First-principles data

According to r2SCAN+rVV10, an F atom (bonded to Hf of the surface) of reacted HF (split into F (on Hf) and H (on O)) on surface-fluorinated monoclinic HfO2(001) bearing 7.6 bridging fluorine atoms per square nanometer (adsorbed at an areal density of 0.95/nm²) (remark: one of several forms of this termination; the surface is metastable, as it has a lower form; other products may be lower) has a F–Hf bond length to the surface of 1.92 Å and a perpendicular height above the outermost heavy atom of the adsorbate-free substrate of 0.8 Å.
At the r²SCAN level, an O atom (bonded to 2 In, 1 Ga and 1 Zn; 3.86 Å from the defect) at interstitial H (charge +1; as a hydroxyl; nearest metals Ga at 2.4 Å, Zn at 2.4 Å, In at 3.1 Å, Ga at 3.3 Å and Ga at 3.3 Å) in low-density amorphous InGaZnO4 (5.24 g/cm³) (remark: not checked against measurements; a learned potential made the glass; without the cell's charged background, about 0.2 eV higher per unit of positive charge; with the core hole its sign may differ) shows an O 1s binding energy shift in the initial-state approximation, relative to the O mean in the pristine film of 0.39 eV and an initial-state O 1s core-level shift (CLS) from the same atom's binding energy in the pristine structure of 0.43 eV.
According to ωB97M-V/SMD//B3LYP-D4, the aqueous cleavage of the Si-O bond of SiH-O at a corner of the cage Si4O6, whose other corners bear H (a cluster model of hydrogen silsesquioxane) by water (helped by H3PO4) (extra explicit waters: 3, etchant: 1 M, mechanism: associative) (remark: this method missed its lab check) has a ΔG(separated reactants → adduct IM3) at 25 °C of 36.5 kJ mol⁻¹, a Gibbs energy of the fourth transition state relative to the separated reactants (Si-O breaks and 3 H transfers, 25 °C) of 52.6 kJ/mol and a G_rel of the product complex (25 °C, reference: infinitely separated reactants) of -51.3 kJ mol⁻¹.
According to GGA-PBEsol, perovskite CaTiO3 with 1 Mg for Ti and 1 O vacancy in 8 formula units (lowest arrangement found, stress-free, space group P1, pseudocubic axes a ≤ b ≤ c, single domain at 0 K and fixed strain) (remark: the same calculation in r2SCAN+rVV10 missed its lab check; the cell is polar, so this may be a frozen ferroelectric's response; r2SCAN+rVV10 overestimates undoped CaTiO3's permittivity) has a lowest principal static dielectric constant of 118, a middle eigenvalue of ε_static of 146 and a largest principal static dielectric constant of 163.
According to r²SCAN, the Σ27 (115)[1-10] symmetric tilt grain boundary in diamond-cubic Ge has a distance of closest approach between Ge atoms of 2.42 Å.
According to RPBE on r2SCAN+rVV10 geometries, Al adatom on freestanding h-BN monolayer with a B vacancy, biaxially stretched by 2% (remark: the same calculation in r2SCAN+rVV10 missed its lab check; the saddle is unconfirmed) has a transition-state energy for penetration relative to the free atom of -10.19 eV and a transition-state energy of through-layer migration, adatom on the pristine layer as reference of -10.22 eV.
At the LAK on r2SCAN geometries level, an O atom (bonded to 1 In and 3 Zn at 1.91 to 2.11 Å) in amorphous multicomponent oxide with In, Ga and Zn cations in a mole ratio of 2:1:2 (pristine structure from quench run 3) (remark: such values missed their lab check; a learned potential made the glass) shows a ¹⁷O quadrupolar coupling constant C_Q of -1.17 MHz.
According to RPBE ΔSCF on r2SCAN+rVV10 geometries, an O atom (in C8H10O2Ru; bonded to C, and to Ru of the surface; one of 2 alike) of the adsorbed product of the step Ru(dmbd)(CO)3 → Ru(dmbd)(CO)2* + CO* (dmbd = 2,3-dimethylbutadiene) on Ru(0001), with a quarter layer of O in hcp hollows (2×2) (coverage 0.99 per nm²) (remark: not checked against measurements; the product may have lower forms) has a ΔBE(O 1s) vs. O bonded to C in Ru(dmbd)(CO)3(g) (adsorbate-free surface work function added) of -2.94 eV.
At the r2SCAN+rVV10 level, a tetragonal PbTiO3(001) film (space group P4mm) between two short-circuited RuO2-terminated SrRuO3(001) electrodes (21 cation planes thick, ending in PbO, cubic perovskite SrRuO3 strained to fit the film, abrupt single-domain model, planes counted from the interface that the polarization points away from) (remark: not checked against measurements) shows an out-of-plane polar shift between the cation and anion sublattices at cation layer 1 of 0.35 Å, an out-of-plane polar shift between the cation and anion sublattices at cation layer 2 of 0.26 Å, an out-of-plane polar shift between the cation and anion sublattices at cation layer 3 of 0.36 Å, an out-of-plane polar shift between the cation and anion sublattices at cation layer 4 of 0.28 Å, an out-of-plane polar shift between the cation and anion sublattices at cation layer 5 of 0.36 Å and an out-of-plane polar shift between the cation and anion sublattices at cation layer 6 of 0.28 Å.
At the ωB97M-V with measured sublimation enthalpies level, the reaction 2 Al(CH3)2Cl(g) + 1/3 [CuI]3(g) → Cu(s) + Al(CH3)2I(g) + Al(CH3)Cl2(g) + CH3(g) (remark: this method missed its lab check) shows a reaction enthalpy at 298 K of 1.14 eV.
According to LC-ωPBE-D3(BJ)/SMD//B3LYP-D4, F⁻-assisted hydrolysis of the Si–N bond in the silicon nitride cluster model Si(NHSiH3)2F-NHSiH3 in aqueous solution (extra explicit waters: 3, etchant: 1 M, mechanism: associative) (remark: this method missed its lab check) has a ΔG(separated reactants → reactant complex) at 25 °C of 28.6 kJ mol⁻¹, a ΔG_TS1 referenced to the separate reactants (Si–O bond making and H transfer, T = 25 °C) of 69.8 kJ mol⁻¹, a ΔG of the first intermediate (adduct) vs. separated reactants at 25 °C of 42.0 kJ mol⁻¹, a ΔG(TS2, 2 H transfers) vs. separated reactants at 25 °C of 54.7 kJ mol⁻¹, a ΔG(IM2) relative to isolated reactants (adduct, T = 25 °C) of 22.8 kJ mol⁻¹ and a G_rel of the product complex (25 °C, reference: infinitely separated reactants) of -5.2 kJ mol⁻¹.
According to HSE06 on r2SCAN+rVV10 geometries, Hf0.5Zr0.5O2 (polar orthorhombic Pca2₁) doped with Sb on 18.8% of the cation sublattice and charge-balanced by vacancies on 4.69% of O sites (zero stress, single Hf13Zr13Sb6O61 SQS, homogeneous polarization switching via Pbcm, O ions crossing the cation planes) (remark: not checked against measurements) has a ΔEsw (switching barrier) of 197.5 meV per formula unit.
At the HSE06 on r2SCAN geometries level, an O atom (bonded to 1 In and 3 Zn; 2.84 Å from the defect) at an O vacancy holding one H (charge -1; as H on metal; the missing O was bonded to 1 In, 1 Ga and 1 Zn; nearest metals Ga at 1.4 Å, In at 1.8 Å, Zn at 2.2 Å, In at 3.2 Å and Zn at 3.3 Å) in amorphous multicomponent oxide with In, Ga and Zn cations in a mole ratio of 4:2:3 (remark: such values missed their lab check; a learned potential made the glass; it may ionize in a larger cell; metals trap two of the electrons, and in HSE06 such forms are almost never as stable as charge +1) shows a ¹⁷O quadrupolar coupling constant C_Q of -1.48 MHz.
According to HSE, oxygen interstitial close to the amorphous Al2O3/amorphous InGaZnO4 interface (amorphous InGaZnO4 layer, 1.5 Å away from interface 1, bonded to 1 oxygen when the charge is +2, and to 1 aluminum and 1 gallium when it is -2) (remark: one site in one model) has a net magnetic moment (spin only) in charge state +1 of 1 Bohr magnetons, a closest-neighbor bond length of the O atom, to another O, charge state +1 of 1.301 Å, an atomic charge of O in the intrinsic atomic orbital basis, charge state +1 of -0.15 e and a largest atomic Hirshfeld spin population, on O, charge state +1 of 0.52 Bohr magnetons.
At the B2GP-PLYP-D3(BJ)//ωB97X-D3(BJ) level, the removal of one chlorine atom from an isolated ZrH3Cl molecule to leave ZrH3 (remark: not checked against measurements) shows a bond strength (BDE, 0 K) of 5.31 eV.
According to CCSD(T)//ωB97X-D3(BJ), the gas-phase dissociation AlMe(NCO) → AlMe + NCO (remark: not checked against measurements) has a bond strength (BDE, 0 K) of 3.73 eV.